With GGA-PBE, we obtain for diamond-cubic Sn (remark: doubtful) a D(E) averaged from about 0.2 eV below to about 0.2 eV above E$_{F}$ of 0.046 states/eV per atom.

With r²SCAN, we obtain for the (100) CuAl surface (C2/m) (7.6-Å-thick slab) a D(E) averaged from about 0.2 eV below to about 0.2 eV above E$_{F}$ of 0.415 states/eV per atom.

With rev-vdW-DF2, we obtain for hcp Hf (P63/mmc) a D(E) averaged from about 0.2 eV below to about 0.2 eV above E$_{F}$ of 0.802 states/eV per atom.

With optB88-vdW, we obtain for the (100) YLaSi surface (I4/mmm) (8.9-Å-thick slab) a D(E) averaged from about 0.2 eV below to about 0.2 eV above E$_{F}$ of 1.295 states/eV per atom.

Calculations on the (010) surface of RhCo4 (Immm) (3.5 Å film) with GGA-PBEsol yield a D(E) averaged from about 0.2 eV below to about 0.2 eV above E$_{F}$ of 1.403 states/eV per atom, a DOS spin polarization near E$_{F}$ of -53.84 % and a highest spin magnetic moment among all atomic sites of 1.838 μB.

With GGA-PBE, we obtain for the (100) Pd$_{2}$LaSb$_{2}$ surface (P4/nmm) (9.4-Å-thick slab) a D(E) averaged from about 0.2 eV below to about 0.2 eV above E$_{F}$ of 0.564 states/eV per atom.

With GGA-PBE, we obtain for a thin film exposing the (110) face of Nb (thickness ≈ 9 Å) a D(E) averaged from about 0.2 eV below to about 0.2 eV above E$_{F}$ of 1.338 states/eV per atom.

With GGA-PBEsol, we obtain for the (110) fluorite-type CuAl$_{2}$ surface (Fm-3m) (8.2-Å-thick slab) (remark: doubtful) a D(E) averaged from about 0.2 eV below to about 0.2 eV above E$_{F}$ of 0.536 states/eV per atom.

In experiments on Fe0.5Ni0.5 (alloy, Fm-3m), the ordered moment is 2.54 μB (single crystal, for Fe, 300 K, disordered, neutron scattering). Calculations on L10 FeNi (P4/mmm) with WC yield a D(E) averaged from about 0.2 eV below to about 0.2 eV above E$_{F}$ of 0.632 states/eV per atom, an average band velocity magnitude at E$_{F}$ of 4.492 10⁵ m/s, a DOS spin polarization near E$_{F}$ of -24.46 % and a highest spin magnetic moment among all atomic sites of 2.515 μB.

With GGA-PBEsol, we obtain for a thin film exposing the (11-20) face of NiAs (thickness ≈ 7 Å) a D(E) averaged from about 0.2 eV below to about 0.2 eV above E$_{F}$ of 0.645 states/eV per atom.

Calculations on a (100) film of Ti2BC (about 9 Å thick (on the ordered crystal's own axes), with Zr for the outermost Ti) with GGA-PBE yield a D(E) averaged from about 0.2 eV below to about 0.2 eV above E$_{F}$ of 0.400 states/eV per atom.

With WC, we obtain for WRh3 (P63/mmc) a D(E) averaged from about 0.2 eV below to about 0.2 eV above E$_{F}$ of 0.769 states/eV per atom.

With GGA-PBEsol, we obtain for the (10-10) Ti$_{2}$HfN$_{3}$ surface (P-3m1) (7.9-Å-thick slab) a D(E) averaged from about 0.2 eV below to about 0.2 eV above E$_{F}$ of 0.505 states/eV per atom.

With GGA-PBEsol, we obtain for the (10-11) Tl$_{2}$Ba surface (P6$_{3}$/mmc) (8.0-Å-thick slab) a D(E) averaged from about 0.2 eV below to about 0.2 eV above E$_{F}$ of 0.741 states/eV per atom.

Calculations on the (11-20) Al$_{4}$CuRu surface (R-3m) (8.1-Å-thick slab) with r²SCAN yield a D(E) averaged from about 0.2 eV below to about 0.2 eV above E$_{F}$ of 0.433 states/eV per atom.

With r²SCAN, we obtain for the (110) surface of RuNiAl2 (P4/mmm) (8.4 Å film) a D(E) averaged from about 0.2 eV below to about 0.2 eV above E$_{F}$ of 0.488 states/eV per atom.

Calculations on the (11-20) Nb$_{2}$Ta$_{2}$C$_{3}$ surface (R3m) (4.7-Å-thick slab) with GGA-PBEsol yield a D(E) averaged from about 0.2 eV below to about 0.2 eV above E$_{F}$ of 0.634 states/eV per atom.

With r²SCAN, we obtain for the (110) surface of CoNiSi4 (I41/amd) (7.6 Å film) a D(E) averaged from about 0.2 eV below to about 0.2 eV above E$_{F}$ of 0.358 states/eV per atom.

With LDA, we obtain for VS2 (P-3m1) a D(E) averaged from about 0.2 eV below to about 0.2 eV above E$_{F}$ of 0.654 states/eV per atom and an average band velocity magnitude at E$_{F}$ of 3.589 10⁵ m/s.

Calculations on the (010) Co$_{4}$SiGe$_{3}$ surface (Cm) (3.6-Å-thick slab) with r²SCAN yield a D(E) averaged from about 0.2 eV below to about 0.2 eV above E$_{F}$ of 0.736 states/eV per atom.

Calculations on the (111) face-centered cubic Pd surface (11.2-Å-thick slab) with GGA-PBE yield a D(E) averaged from about 0.2 eV below to about 0.2 eV above E$_{F}$ of 2.214 states/eV per atom.

Calculations on the (0001) dhcp Co surface (9.9-Å-thick slab) with LDA yield a D(E) averaged from about 0.2 eV below to about 0.2 eV above E$_{F}$ of 0.984 states/eV per atom, a DOS spin polarization near E$_{F}$ of -63.26 % and a highest spin magnetic moment among all atomic sites of 1.667 μB.

Calculations on a sheet of HfTe2 (P-3m1) (3 layers) with r²SCAN yield a D(E) averaged from about 0.2 eV below to about 0.2 eV above E$_{F}$ of 0.208 states/eV per atom.

Calculations on the (001) surface of B20 NiSi (P213) (8.9 Å film) with r²SCAN yield a D(E) averaged from about 0.2 eV below to about 0.2 eV above E$_{F}$ of 0.302 states/eV per atom.

Calculations on a 2D form of YCI (C2/m) (number of layers: 2) with r2SCAN+rVV10 yield a D(E) averaged from about 0.2 eV below to about 0.2 eV above E$_{F}$ of 0.299 states/eV per atom.

Calculations on a sheet of HfSnSe3Te (Cm) (1 layer) with PBE+D3(BJ) yield a D(E) averaged from about 0.2 eV below to about 0.2 eV above E$_{F}$ of 0.187 states/eV per atom.

Calculations on a (110) film of ZrSi2 (about 7 Å thick, with Hf for the outermost Zr) with GGA-PBEsol (remark: doubtful) yield a D(E) averaged from about 0.2 eV below to about 0.2 eV above E$_{F}$ of 0.390 states/eV per atom.

With r²SCAN, we obtain for the (100) surface of rutile WO2 (P42/mnm) (10.0 Å film) a D(E) averaged from about 0.2 eV below to about 0.2 eV above E$_{F}$ of 0.305 states/eV per atom.

Calculations on the (10-10) YLa surface (P6$_{3}$/mmc) (9.6-Å-thick slab) with GGA-PBEsol yield a D(E) averaged from about 0.2 eV below to about 0.2 eV above E$_{F}$ of 1.866 states/eV per atom.

Calculations on the (010) SnCa surface (Cmcm) (5.7-Å-thick slab) with LDA yield a D(E) averaged from about 0.2 eV below to about 0.2 eV above E$_{F}$ of 0.442 states/eV per atom.

Calculations on the (010) surface of CoNiSi2 (Pmn21) (5.2 Å film) with RPBE yield a D(E) averaged from about 0.2 eV below to about 0.2 eV above E$_{F}$ of 1.000 states/eV per atom.

With r²SCAN, we obtain for NbAlN$_{2}$ (R-3m) a D(E) averaged from about 0.2 eV below to about 0.2 eV above E$_{F}$ of 0.218 states/eV per atom.